With r²SCAN, we obtain for the WTa2 (10-11) surface (space group #164) (9.2 Å slab) a density of states within about 0.2 eV of the Fermi level of 0.952 states/eV per atom.